Simulation summary

* SnAu2Lu2 (P4_2/mnm), (100) face, t_film = 11.6 Å: SevenNet-0 (machine-learned potential) surface formation energy 0.89 J/m^2